DFT results

Na₂SO₄-III by r²SCAN → electron effective mass 0.53 m₀
LaY2Sn [P4/mmm] by r²SCAN → mean interband ε″ (800–2500 nm) 37
NbCo₄Ru [F4̄3m, No. 216] by r²SCAN → NN Co–Co separation 2.36 Å, nearest-neighbour Co–Ru distance 2.76 Å, nearest-neighbour Nb–Co distance 2.76 Å
KCuThSeS₂ [Cmcm, No. 63] by r2SCAN+rVV10 → effective mass of holes in the a direction 0.48 m₀, hole eff. mass (c direction) 2.3 m₀
Cs3Bi2PuTe6 [C2/m] by r2SCAN+rVV10 → magnetic moment 0.42 μ_B/atom
GeP₂S₆ [R3, No. 146] by r2SCAN+rVV10 → average Bader charge of Ge 1.37 e, average Bader charge of P 1.24 e, average Bader charge of S -0.64 e
Mg₁₄CrBi [Amm2, No. 38] by r²SCAN → largest spin magnetic moment in an atom-centered sphere 4.15 Bohr magnetons
CdSb-type ZnAs by r²SCAN → ratio of bulk modulus to shear modulus 1.64, longitudinal acoustic velocity 4.69 km/s, transverse elastic wave velocity vt 2.72 km/s, average speed of sound 3.02 km/s, Debye temperature θD 334 K, minimum lattice thermal conductivity 0.78 W/m-K
CsKPuCl₆ [Cc, No. 9] by r2SCAN+U → formation energy -2.21 eV/atom
tetragonal RbH₂PO₄ by r²SCAN → band gap pressure coefficient 141 meV/GPa, calculated change in band gap per unit volumetric strain -4.45 eV, calculated direct band gap deformation potential ∂Eg,dir/∂ln V -4.77 eV, bulk modulus (K) 31.5 GPa
NbW₂Se₂S₄ [R3m, No. 160] by r2SCAN+rVV10 → ratio of bulk modulus to shear modulus 1.58, longitudinal acoustic velocity 3.80 km/s, transverse elastic wave velocity vt 2.23 km/s, average speed of sound 2.47 km/s, Debye temperature θD 274 K, minimum lattice thermal conductivity 0.64 W/m-K
YPd2Sb [Fm-3m] by r²SCAN → average Bader charge of Y 1.72 e, average Bader charge of Pd -0.72 e, average Bader charge of Sb -0.29 e
KNaRhCl6 [P312] by HSE → calculated direct gap Eg^dir 1.50 eV
YZrRu₄ [F4̄3m, No. 216] by r²SCAN → absorption cross section per unit volume of a small sphere in water from 400 to 700 nm 9.1 μm²/μm³, absorption cross section per unit volume of a small sphere in water from 700 to 1350 nm 2.3 μm²/μm³
FeV(PO4)2 [P1] by r2SCAN+U → V/N 11.9 A^3/atom
LiAsF₆·3H₂O [P6₃mc, No. 186] by r2SCAN+rVV10 → abs(CQ) for H 0.287 MHz, highest NQR transition frequency for H 0.223 MHz, electric field gradient Vzz at As 0.21 ×10²¹ V/m², asymmetry parameter of the electric field gradient at As 0.00, abs(CQ) for As 1.60 MHz, highest NQR transition frequency for As 0.800 MHz